DFT results

* W2Ir9Pd [P4/mmm], neutral Pd vacancy, 48-atom cell: PBEsol N(E) within ~0.4 eV of E_F 0.698 states/eV per atom
* Mo₃Al₂C [P4₁32, cubic], substitutional Mg impurity at the Mo site (Mg_{Mo}), 1 in every 12 substituted: r²SCAN N(E) within ~0.4 eV of E_F 0.511 states/eV per atom
* Ta₄AlC₃ [P6₃/mmc, hexagonal], substitutional Pb impurity at the Al site (Pb_{Al}), 12.5% Pb-doped: HSE06 N(E) within ~0.4 eV of E_F 0.274 states/eV per atom
* Pd3Cu3In2 [Pmmm], Ge substituting for In, 1 in 8: BEEF-vdW N(E) within ~0.4 eV of E_F 0.364 states/eV per atom
* LaCuO3 [R-3c], Br substituting for Cu, 1 in 8: PBEsol N(E) within ~0.4 eV of E_F 0.234 states/eV per atom
* V₅Ga₂Si [I4/mcm, tetragonal]: LDA N(E) within ~0.4 eV of E_F 0.640 states/eV per atom
* Ca3Rh8In [Cm]: HSE06 N(E) within ~0.4 eV of E_F 0.629 states/eV per atom
* Tb₂PtAl₆Si₄ [R-3m, rhombohedral]: r²SCAN N(E) within ~0.4 eV of E_F 0.680 states/eV per atom, DOS spin polarization near E_F -64.27 %, largest local spin magnetic moment μ_spin 5.751 μ_B
* Ti₂Ir₂CoCuAl₂ [P-4m2, tetragonal]: r²SCAN N(E) within ~0.4 eV of E_F 0.470 states/eV per atom, DOS spin polarization near E_F 33.40 %, largest local spin magnetic moment μ_spin 1.455 μ_B
* Nb₃Bi [Pm-3n, cubic], neutral Nb-site vacancy (V_{Nb}), simulation box of 32 atoms: PBEsol N(E) within ~0.4 eV of E_F 0.708 states/eV per atom
* MAX-phase V₂GaC, substitutional Al impurity at the vanadium site (Al_{V}), 1 in every 16 substituted: LDA N(E) within ~0.4 eV of E_F 0.549 states/eV per atom
* Zr₄SiC₂ [P2₁/m, monoclinic], neutral Zr-site vacancy (V_{Zr}) (4-fold site), simulation box of 28 atoms: r²SCAN N(E) within ~0.4 eV of E_F 0.494 states/eV per atom
* Ca₂Cu₄GeAs₃ [P-4m2, tetragonal]: HSE06 N(E) within ~0.4 eV of E_F 0.222 states/eV per atom
* Ru₂B₃ [P6₃/mmc, hexagonal], substitutional F impurity at the B site (F_{B}) (6-fold site), 1 in every 24 substituted: r²SCAN N(E) within ~0.4 eV of E_F 0.312 states/eV per atom
* La₈Rh₅Co [I-4, tetragonal], substitutional Ag impurity at the Rh site (Ag_{Rh}) (site 1 of 2), 1 in every 10 substituted: HSE06 N(E) within ~0.4 eV of E_F 0.470 states/eV per atom
* ThIrSi₃ [I4mm, tetragonal], neutral interstitial Ar (Arᵢ), biaxial ε_∥ = -2%, (001) plane in the ordered lattice's basis, cell size 25 atoms: PBEsol N(E) within ~0.4 eV of E_F 0.407 states/eV per atom
* Ba₂Pt₃AuGa₄ [P-4m2, tetragonal]: PBEsol N(E) within ~0.4 eV of E_F 0.552 states/eV per atom
* Y3Rh4In7 [P-1]: r2SCAN+SOC N(E) within ~0.4 eV of E_F 0.531 states/eV per atom
* Ni₈AgCu₃Sn₄ [P4/mmm, tetragonal], substitutional Sb impurity at the Sn site (Sb_{Sn}) (next to 4 Ag, 2 Cu and 8 Ni), 1 in every 8 substituted: HSE06 N(E) within ~0.4 eV of E_F 0.352 states/eV per atom
* TaNb4VN6 [R3], Ti substituting for V, 1 in 4: r2SCAN+rVV10 N(E) within ~0.4 eV of E_F 0.237 states/eV per atom
* SnSi₇C₂Ge₆ [Imm2, orthorhombic]: GFN1-xTB (tight binding) N(E) within ~0.4 eV of E_F 0.204 states/eV per atom
* ScFe2Pt9 [P4/mmm], Co substituting for Pt (site 4 of 4), 5.56% Co: r²SCAN (remark: not the ground state) N(E) within ~0.4 eV of E_F 0.611 states/eV per atom, DOS spin polarization near E_F -11.86 %, net μ_spin per cell 21.61 μ_B, largest local spin magnetic moment μ_spin 3.628 μ_B
* B2 CoFe [Pm-3m, cubic]: r²SCAN N(E) within ~0.4 eV of E_F 0.412 states/eV per atom, DOS spin polarization near E_F -35.92 %, largest local spin magnetic moment μ_spin 3.092 μ_B; vs measured: ordered moment = 2.9 μB (for Fe)
* TiAuIn2 [P4/mmm], neutral Ti vacancy, 32-atom cell: r²SCAN N(E) within ~0.4 eV of E_F 0.531 states/eV per atom
* Mg2Au9Ag [P4/mmm], neutral Ag vacancy, 48-atom cell: r²SCAN N(E) within ~0.4 eV of E_F 0.281 states/eV per atom
* TaWSi₄ [C2/m, monoclinic]: r²SCAN N(E) within ~0.4 eV of E_F 0.232 states/eV per atom
* CoAl₃ [P-1, triclinic], neutral Co antisite on the Al site (Co_{Al}) (site 1 of 7), simulation box of 32 atoms: r²SCAN N(E) within ~0.4 eV of E_F 0.311 states/eV per atom, DOS spin polarization near E_F -9.02 %, net μ_spin per cell 3.004 μ_B, largest local spin magnetic moment μ_spin 1.657 μ_B
* Sc₃Cu₄Si₄ [C2/m, monoclinic]: HSE06 N(E) within ~0.4 eV of E_F 0.180 states/eV per atom
* cubic perovskite BaNbO₃: HISS (remark: doubtful) N(E) within ~0.4 eV of E_F 0.247 states/eV per atom
* VMoS₂Te₂ [Cm, monoclinic]: rev-vdW-DF2 N(E) within ~0.4 eV of E_F 0.367 states/eV per atom, DOS spin polarization near E_F -23.50 %, largest local spin magnetic moment μ_spin 0.635 μ_B
* V₂CrCo [P4/mmm, tetragonal], substitutional Cu impurity at the Co site (Cu_{Co}), 1 in every 8 substituted: r²SCAN (remark: doubtful) N(E) within ~0.4 eV of E_F 0.800 states/eV per atom, DOS spin polarization near E_F 50.81 %, net μ_spin per cell 8.062 μ_B, largest local spin magnetic moment μ_spin 1.316 μ_B
* Ba₂AgIn₂ [C2/m, monoclinic], substitutional Tl impurity at the In site (Tl_{In}) (3-fold site), 1 in every 12 substituted: LDA N(E) within ~0.4 eV of E_F 0.609 states/eV per atom